Formula, Symmetry, Functional, Remark, Result, experiment
MnUSe3, Cmcm, HSE, -, theoretical Eg^dir 1.47 eV, -
zinc-blende GeSi, -, HSE, -, theoretical Eg^dir 2.54 eV; theoretical Eg^SOC 1.04 eV, "Si0.5Ge0.5 (alloy, amorphous): optical gap 1.43 eV (film, hydrogenated a-Si,Ge:H, about 50 at.% Ge, magnetron sputtered, Tauc plot)"
In3AlSb4, I-42m, HSE, -, theoretical Eg^dir 0.83 eV; theoretical Eg^SOC 0.59 eV; theoretical direct band gap with SOC 0.59 eV, -
KNaCdTe2, I-4m2, HSE, -, theoretical Eg^dir 1.78 eV; theoretical Eg^SOC 1.61 eV; theoretical direct band gap with SOC 1.61 eV, -
Ra2SmBiO6, Fm-3m, HSE, 4f levels left out, theoretical Eg^dir 3.72 eV; theoretical Eg^SOC 3.72 eV; theoretical direct band gap with SOC 3.74 eV, -
Li2Cd3Br8, C2/m, HSE, -, theoretical Eg^dir 4.02 eV; theoretical Eg^SOC 3.86 eV, -
Li3SmAs2, P-3m1, HSE, 4f levels left out, theoretical Eg^dir 1.46 eV, -
PaSBr3, C2/m, HSE, -, theoretical Eg^dir 2.68 eV; theoretical Eg^SOC 2.40 eV; theoretical direct band gap with SOC 2.45 eV, -
congolite (iron chlorine boracite), -, HSE, -, theoretical Eg^dir 4.13 eV, -
NaTiO(AsO4), P2_1/c, HSE, -, theoretical Eg^dir 4.87 eV; theoretical Eg^SOC 4.82 eV, -
Cu2AuPS4, I-42m, HSE, -, theoretical Eg^dir 1.93 eV; theoretical Eg^SOC 1.83 eV; theoretical direct band gap with SOC 1.89 eV, -
CsZnBr3, C2/m, HSE, -, theoretical Eg^dir 4.97 eV; theoretical Eg^SOC 4.86 eV; theoretical direct band gap with SOC 4.86 eV, -
Tl3ScPu2Te6, C2/m, r²SCAN+rVV10, -, theoretical Eg^dir 0.47 eV; theoretical Eg^SOC 0.42 eV, -
C6H8Cl2O4Pb2, P2_1/c, r²SCAN+rVV10, -, theoretical Eg^dir 4.41 eV; theoretical Eg^SOC 3.65 eV, -
RbCaBrCl2, P4/mmm, HSE, -, theoretical Eg^dir 6.17 eV; theoretical Eg^SOC 5.84 eV, -
V4O7F5, P1, HSE, -, theoretical Eg^dir 2.18 eV, -
PtP2O7 (platinum pyrophosphate), P-1, HSE, -, theoretical Eg^dir 3.44 eV; theoretical Eg^SOC 3.42 eV; theoretical direct band gap with SOC 3.52 eV, -
AgRuO4, P-1, HSE, -, theoretical Eg^dir 1.31 eV, -
CrF3, Fd-3m, r²SCAN+U, -, theoretical Eg^dir 3.45 eV, -
ZnAt2O6, P2_1, r²SCAN, -, theoretical Eg^dir 3.02 eV; theoretical Eg^SOC 1.89 eV; theoretical direct band gap with SOC 2.20 eV, -
Ag3VS4, P-43m, HSE, -, theoretical Eg^dir 1.97 eV; theoretical Eg^SOC 1.71 eV, -
Rb2CaF4, I4/mmm, HSE, -, theoretical Eg^dir 8.08 eV; theoretical Eg^SOC 8.05 eV, -
CsK2Cu2F7, I4/mmm, HSE, -, theoretical Eg^dir 3.59 eV, -
Sr2SnSe3F2, Pnma, HSE, -, theoretical Eg^dir 2.47 eV; theoretical Eg^SOC 2.34 eV; theoretical direct band gap with SOC 2.34 eV, Sr2SnSe3F2 (orthorhombic): band gap 2.24 eV
NaHf2VF11, C2/m, HSE, -, theoretical Eg^dir 4.06 eV; theoretical Eg^SOC 4.03 eV, -
In2USnBr8, P-1, HSE, -, theoretical Eg^dir 2.05 eV, -
potassium Kurrol's salt (KPO3), P21/c, HSE, -, theoretical Eg^dir 7.02 eV; theoretical Eg^SOC 7.02 eV, -
VO2F (vanadium dioxyfluoride), Pbcm, r²SCAN+rVV10, -, theoretical Eg^dir 3.14 eV, -
C15H16O2S2, P-1, HSE, -, theoretical Eg^dir 4.19 eV; theoretical Eg^SOC 4.13 eV, -
BaIrV2O8, P-3, r²SCAN, -, theoretical Eg^dir 0.18 eV, -
Cu6Br5Cl, P3m1, HSE, -, theoretical Eg^dir 2.67 eV; theoretical Eg^SOC 2.63 eV, -
CaPb(CO3)2, R-3, HSE, -, theoretical Eg^dir 5.79 eV; theoretical Eg^SOC 5.03 eV; theoretical direct band gap with SOC 5.20 eV, -